DFT results

With r2SCAN, we obtain for YSc₆Hf₂ (P6̄m2) a DOS at the Fermi level (SOC included) of 0.74 per eV per atom and a cohesive energy per atom with spin-orbit coupling (SOC) of 4.40 eV per atom. With r²SCAN+rVV10, we obtain for Ba3PdAs2 (Pnma) an electron density-of-states effective mass of 0.64 mₑ, a conduction band effective density of states N_c at 300 K of 1.3e+19 cm⁻³, an energy distance from the lowest conduction band to the next of 0.04 eV, a hole effective mass of 0.65 mₑ, a m_dh* of 2.0 mₑ and a N_v at 300 K of 7.1e+19 cm⁻³. With r²SCAN shifted to the HSE06 gap, we obtain for TaNb(PO₄)₃ (R3c) a refractive index in the long-wavelength limit of 1.81, an electronic dielectric constant of 3.27, a real part of the complex refractive index at 589 nm of 1.91, an optical anisotropy Δn in the long-wavelength limit of 0.071, a birefringence at a wavelength of 589 nm of 0.487 and a lowest photon energy with direct absorption coefficient α_dir ≥ 1 μm⁻¹ of 1.77 eV. Calculations on Y₅Al₂Sb₂ (Cmce) with r²SCAN+rVV10 yield a K_0 of 66 GPa.